| crystal | symmetry | method | formation energy [eV per atom] |
|---|---|---|---|
| cubic antiperovskite La3AlN | - | r2SCAN+rVV10 | -0.91 |
| Sc4Bi3Se | Cmmm | r2SCAN | -1.05 |
| Gd3Sb5O12 | I-43m | r2SCAN | -2.37 |
| TlMo3S3 | P6_3/m | r2SCAN+rVV10 | -0.67 |
| SrPd | Cmcm | r2SCAN | -0.61 |
| MgZn2Te3 | Cmc2_1 | r2SCAN | -0.72 |
| DyAuIn2 | Cmcm | r2SCAN | -0.63 |
| MgSn(CO3)2 | R-3 | optB86b-vdW | -1.80 |
| lutetium(III) telluride | Fddd | r2SCAN | -1.56 |
| Gd2OSe2 | Pnma | r2SCAN | -2.74 |
| La11Mg9Co4 | Cmmm | r2SCAN | -0.05 |
| indium sulfide iodide | P2_1/c | HSE06 | -0.66 |